r2SCAN+rVV10 predicts that monoclinic Li2ZrO3 (#15) has a calculated density of 4.16 g cm⁻³, a decomposition energy (negative if stable) of 35 meV/atom and an E_coh of 5.91 eV atom⁻¹. As measured, Li2ZrO3 (Cc) has a density of 4.09 g/cm³ (directly measured, not X-ray density).
DFT (r2SCAN) predicts that Zn2SiO4-I has a calculated density of 4.26 g cm⁻³, a decomposition energy (negative if stable) of -33 meV/atom and an E_coh of 4.97 eV atom⁻¹. Experiment gives it a density of 3.9 g/cm³ (willemite).
DFT (r2SCAN) gives tetragonal Ag8Al (#139) a calculated density of 9.65 g cm⁻³, a decomposition energy (negative if stable) of 24 meV/atom, an E_coh of 2.96 eV atom⁻¹ and a density of states at the Fermi level of 0.27 per eV per atom.
r2SCAN+rVV10 gives tetragonal Tl5Te3 (#140) a calculated density of 9.20 g cm⁻³, a decomposition energy (negative if stable) of -12 meV/atom, an E_coh of 2.75 eV atom⁻¹ and a density of states at the Fermi level of 0.31 per eV per atom. Experimentally, it has a density of 9.29 g/cm³ (Cr5B3 type, X-ray density, X-ray diffraction).
DFT (r2SCAN) gives rhombohedral La2Ni3Zn (#166) a calculated density of 8.28 g cm⁻³, a decomposition energy (negative if stable) of 109 meV/atom, an E_coh of 4.10 eV atom⁻¹ and a density of states at the Fermi level of 1.00 per eV per atom.
DFT (r2SCAN) gives monoclinic Hg2TeO5 (#15) a calculated density of 9.41 g cm⁻³, a decomposition energy (negative if stable) of 39 meV/atom and an E_coh of 2.88 eV atom⁻¹.
DFT (r2SCAN) gives GaAlP2 (I-42d) a calculated density of 3.23 g cm⁻³, a decomposition energy (negative if stable) of 3 meV/atom and an E_coh of 3.94 eV atom⁻¹.
DFT (PBEsol) gives Pa15GeN16 (Im-3m) a calculated density of 13.29 g cm⁻³, a decomposition energy (negative if stable) of 124 meV/atom and a density of states at the Fermi level of 0.60 per eV per atom.
optB86b-vdW predicts that trigonal TiW2O8 (#164) has a calculated density of 5.40 g cm⁻³ and a decomposition energy (negative if stable) of 89 meV/atom.
r2SCAN+rVV10 gives CaCu2Si2 (I4/mmm) a calculated density of 4.66 g cm⁻³, an E_coh of 4.46 eV atom⁻¹ and a density of states at the Fermi level of 0.289 per eV per atom.
rev-vdW-DF2 gives orthorhombic TaS5 (#63) a calculated density of 4.51 g cm⁻³ and a density of states at the Fermi level of 0.28 per eV per atom.
DFT (r2SCAN) gives cubic Ag32O (#221) (ISPIN = 1) a calculated density of 10.17 g cm⁻³, an E_coh of 2.86 eV atom⁻¹ and a density of states at the Fermi level of 0.252 per eV per atom.
DFT (r2SCAN) predicts that hexagonal Ba5Pa3Te12 (#189) has a calculated density of 6.02 g cm⁻³, a decomposition energy (negative if stable) of -18 meV/atom, an E_coh of 4.42 eV atom⁻¹ and a density of states at the Fermi level of 0.34 per eV per atom.
DFT (r2SCAN) predicts that cubic TiRh2Be (#225) has a calculated density of 8.58 g cm⁻³, a decomposition energy (negative if stable) of -80 meV/atom, an E_coh of 5.71 eV atom⁻¹ and a density of states at the Fermi level of 0.08 per eV per atom.
DFT (r2SCAN) gives Mg2SnGeP4 (I-4) a calculated density of 3.21 g cm⁻³, a decomposition energy (negative if stable) of 7 meV/atom and an E_coh of 3.42 eV atom⁻¹.
r2SCAN0 predicts that LuHf7O16 (Fm-3m) has a calculated density of 10.74 g cm⁻³ and a decomposition energy (negative if stable) of 143 meV/atom.
r2SCAN+rVV10 gives tetragonal MgBeSi2As4 (#82) a calculated density of 3.85 g cm⁻³, a decomposition energy (negative if stable) of 47 meV/atom and an E_coh of 3.75 eV atom⁻¹.
r2SCAN+rVV10 gives monoclinic MgAl(HPO4)(PO4)·2H2O (#4) a calculated density of 2.52 g cm⁻³, a decomposition energy (negative if stable) of 14 meV/atom and an E_coh of 4.94 eV atom⁻¹.
DFT (PBEsol) predicts that Y2Ni2In (Cmmm) has a calculated density of 6.91 g cm⁻³, a decomposition energy (negative if stable) of -29 meV/atom and a density of states at the Fermi level of 0.56 per eV per atom.
revTPSS gives tetragonal V5Ge (#131) a calculated density of 6.90 g cm⁻³ and a density of states at the Fermi level of 1.23 per eV per atom.
r2SCAN+rVV10 predicts that PbCN2 (R-3m) has a calculated density of 6.02 g cm⁻³, a decomposition energy (negative if stable) of 92 meV/atom and an E_coh of 5.03 eV atom⁻¹. When PbCN2 (Pnma) is measured, the density is 6.8 g/cm³.
DFT (r2SCAN) gives trigonal Hf6CO (#163) a calculated density of 12.94 g cm⁻³, a decomposition energy (negative if stable) of 43 meV/atom, an E_coh of 7.13 eV atom⁻¹ and a density of states at the Fermi level of 0.23 per eV per atom.
r2SCAN+rVV10 predicts that tetragonal CaScBi (#139) (ISPIN = 1) has a calculated density of 5.71 g cm⁻³, an E_coh of 3.79 eV atom⁻¹ and a density of states at the Fermi level of 1.131 per eV per atom.
DFT (r2SCAN) gives BaZn2Si2O7 (Cmcm) a calculated density of 4.31 g cm⁻³, a decomposition energy (negative if stable) of -3 meV/atom and an E_coh of 5.53 eV atom⁻¹.